Computed values

compound; symmetry; case; method; remark; result
Ni2B; I4/mcm; Ag substituting for Ni, 1 in 16; optPBE-vdW; -; density of states within about 0.4 eV of the Fermi level 0.643 states/eV per atom
1T-cobalt diselenide; -; free-standing 2D crystal, N = 2 layers; rVV10; -; work function 5.57 eV
Sc3RuPt2; P-3m1; -; GAM; doubtful: it includes the strain energy of another functional's geometry; formation energy -0.78 eV per atom
SnHgS2; P-3m1; (11-20) surface, 10.9 Å film; PET-OMAD-S (machine-learned potential); -; surface energy 0.35 J/m²
CoPtNi2 intermetallic; No. 119; (100) slab, 9.0-Å-thick slab; r²SCAN; -; work function 4.91 eV
Ta2WGe3Si3; C2; neutral Si-on-Ge antisite (14-fold site), 27-atom cell; r²SCAN; -; density of states within about 0.4 eV of the Fermi level 0.272 states/eV per atom
potassium iron silver fluoride (KFeAgF6); No. 5; neutral F vacancy (V_F) (site 1 of 3), 27 atoms per supercell; GGA-PBEsol; doubtful: two programs disagree under PBEsol; computed widest gap near the Fermi level 0.578 eV
NbV4Mn5 intermetallic; No. 123; (101) slab, 8.5-Å-thick slab; r²SCAN; -; work function 3.94 eV